SnGeS2Se2, two-dimensional structure
functional: HSEsol
valence band maximum below the vacuum level: 6.46 eV

ZrTi2SnS8, two-dimensional structure, biaxially strained in plane by +4%
functional: MS2
valence band maximum below the vacuum level: 6.75 eV

GeSe, two-dimensional structure, uniaxially strained in-plane by +1%, normal to a shortest lattice vector
functional: DFT (PBEsol)
valence band maximum below the vacuum level: 4.29 eV

PtZrSnSe6, two-dimensional structure, lattice fixed to that of HfZrSnSe6
functional: DFT-LDA
valence band maximum below the vacuum level: 5.95 eV

ScTeCl, two-dimensional structure
functional: r2SCAN meta-GGA
valence band maximum below the vacuum level: 7.26 eV

Hf3ZrSe8, two-dimensional structure
functional: WC
valence band maximum below the vacuum level: 5.56 eV

Y2Te3, two-dimensional structure
functional: DFT (PBE)
valence band maximum below the vacuum level: 5.81 eV

Pb2SSe, two-dimensional structure, uniaxial strain of +1% parallel to the shortest primitive vector
functional: DFT-LDA
remark: doubtful
valence band maximum below the vacuum level: 4.59 eV

Al4TeSeS2, two-dimensional structure
functional: HSE06@PBE
remark: doubtful
valence band maximum below the vacuum level: 5.84 eV

WMoS4, sheet, on the lattice of WMoSe4
functional: DFT (PBE)
valence band maximum below the vacuum level: 5.57 eV

Al2SeS, two-dimensional structure, biaxially strained in plane by +2%
functional: DFT-LDA
valence band maximum below the vacuum level: 5.99 eV

PtPdS4, two-dimensional structure, biaxially strained in plane by +1.5%
functional: r2SCAN meta-GGA
valence band maximum below the vacuum level: 6.54 eV

CaHI, two-dimensional structure, lattice fixed to that of CaHBr
functional: DFT (PBE)
valence band maximum below the vacuum level: 6.45 eV

ZrSn3S8, sheet, +2.4% biaxial strain in its plane
functional: rSCAN
valence band maximum below the vacuum level: 7.17 eV

Ge2NCl, two-dimensional structure, biaxially strained in plane by -1%
functional: DFT (PBE)
valence band maximum below the vacuum level: 4.69 eV

Zr4S5Se3, two-dimensional structure, biaxially strained in plane by +3.2%
functional: DFT (PBEsol)
valence band maximum below the vacuum level: 6.16 eV